DFT results

Compound; Symmetry; Case; Functional; Result
arsenopyrite-type RuSbTe; P2_1/c; V_Sb⁰, at the Sb-rich extreme; r²SCAN; ΔEf 3.41 eV
Sr2CoGe2O7; P-421m; (100) surface, ending in half a plane of CoO over O, from the bulk band edges; r2SCAN+U; EA 2.50 eV